Zr₅Al₂C₃ in R3̄m, No. 166 by GGA-PBEsol → lowest optical phonon frequency at Γ (imaginary shown as negative) 61.04 cm^-1
Ca2ZrPbO6 in P4/mmm by GGA-PBE → lowest optical phonon frequency at Γ (imaginary shown as negative) -227.3 cm^-1, relative permittivity εr (electronic contribution, averaged over directions) 4.929, zero-frequency electronic refractive index (directional average) 2.220, birefringence Δn (ne − no) -0.029
InAlO₃ in C2/m, No. 12 by MACE-MPA-0 (machine-learned potential) → lowest optical phonon frequency at Γ (imaginary shown as negative) -30.55 cm^-1
strontium carbide in C2/c, No. 15, fixed CaC₂ cell by r²SCAN → lowest optical phonon frequency at Γ (imaginary shown as negative) 85.81 cm^-1
Al₅InN₆ in P31m, No. 157, (0001) plane strained biaxially by -3% by PET-OMAD-S (machine-learned potential) → lowest optical phonon frequency at Γ (imaginary shown as negative) 154.8 cm^-1
3R-MoSSe, under uniaxial strain of +1% in the [112̄0] direction by PBE+D3(BJ) → lowest optical phonon frequency at Γ (imaginary shown as negative) 205.2 cm^-1, relative permittivity εr (electronic contribution, averaged over directions) 14.17, zero-frequency electronic refractive index (directional average) 3.764
Mg₆SeTe₅ in Cmmm, No. 65, (001) plane strained biaxially by +1.6% by GGA-PBEsol → lowest optical phonon frequency at Γ (imaginary shown as negative) -65.10 cm^-1
AlB₂N₃ in Imm2, No. 44, +2.25% [010]/[001] shear strain by GGA-PBE → lowest optical phonon frequency at Γ (imaginary shown as negative) 352.9 cm^-1, relative permittivity εr (electronic contribution, averaged over directions) 4.783, zero-frequency electronic refractive index (directional average) 2.187
Mn₂Fe₃PdNi₄ in P4mm, No. 99 by SevenNet-0 (machine-learned potential) → lowest optical phonon frequency at Γ (imaginary shown as negative) 51.54 cm^-1
rock salt thallium bromide, under uniaxial strain of -1.2% in the [001] direction by GGA-PBE → lowest optical phonon frequency at Γ (imaginary shown as negative) 44.98 cm^-1, relative permittivity εr (electronic contribution, averaged over directions) 4.638; vs experiment: unstrained TlBr (Pm-3m): electronic permittivity = 5.4 (table mostly at 300 K)
Li₆O₂ClBr in P4/mmm, No. 123 by r²SCAN → lowest optical phonon frequency at Γ (imaginary shown as negative) 113.8 cm^-1
Ge₅Si in P3̄m1, No. 164, biaxially strained by -3% in the (0001) plane, cell otherwise fixed by GGA-PBEsol → lowest optical phonon frequency at Γ (imaginary shown as negative) 37.59 cm^-1
Pb₃SnTi₂O₉ in P4mm, No. 99 by SevenNet-l3i5 (machine-learned potential) → lowest optical phonon frequency at Γ (imaginary shown as negative) 15.85 cm^-1
ScB5N6 in P-62m by PET-OMAD-S+D3(BJ) (machine-learned potential) → lowest optical phonon frequency at Γ (imaginary shown as negative) -302.1 cm^-1
GeSi₂ in P3̄m1, No. 164, under uniaxial strain of -1.2% in the [11̄00] direction by GFN1-xTB (tight binding) → lowest optical phonon frequency at Γ (imaginary shown as negative) 59.87 cm^-1
zinc-blende GaAs in F-43m, -3% uniaxial strain along [001], other dimensions held by Tersoff (force field) → lowest optical phonon frequency at Γ (imaginary shown as negative) 358.1 cm^-1
MoCoSi in F4̄3m, No. 216 by GGA-PBE → lowest optical phonon frequency at Γ (imaginary shown as negative) 260.9 cm^-1
cubic perovskite cesium magnesium fluoride, fixed RbMgF₃ cell by GGA-PBE → lowest optical phonon frequency at Γ (imaginary shown as negative) 167.5 cm^-1, relative permittivity εr (electronic contribution, averaged over directions) 2.492, zero-frequency electronic refractive index (directional average) 1.579, birefringence Δn (ne − no) 0.000
rock salt hafnium carbide, (110) plane strained biaxially by +3% by GGA-PBE → lowest optical phonon frequency at Γ (imaginary shown as negative) 352.2 cm^-1
WMoSTe3 in P3m1, +2% uniaxial strain along [1-100] by rVV10 → lowest optical phonon frequency at Γ (imaginary shown as negative) 21.61 cm^-1
Ge₃N₂ in R3̄m, No. 166 by PET-MAD-S 1.6 (machine-learned potential) → lowest optical phonon frequency at Γ (imaginary shown as negative) -176.7 cm^-1
bismuth selenide, 2D sheet, biaxial strain ε∥ = +2% by PET-MAD-S 1.6 (machine-learned potential) → lowest optical phonon frequency at Γ (imaginary shown as negative) 33.09 cm^-1
Na₄B₂O₅ in C2/c, No. 15 by GGA-PBE → lowest optical phonon frequency at Γ (imaginary shown as negative) 78.34 cm^-1, relative permittivity εr (electronic contribution, averaged over directions) 2.437, zero-frequency electronic refractive index (directional average) 1.561
HfNb₃C₄ in P4̄3m, No. 215 by PET-OMAD-S (machine-learned potential) → lowest optical phonon frequency at Γ (imaginary shown as negative) 127.1 cm^-1